Computed values

1. HfGe in Cmcm, no. 63: r2SCAN+SOC (remark: doubtful: it includes the strain energy of another functional's geometry) formation energy from the elements -0.67 eV/atom
2. BeHg₄S₅ in I4̄, no. 82: r2SCANh volume per atom 22.9 A^3/atom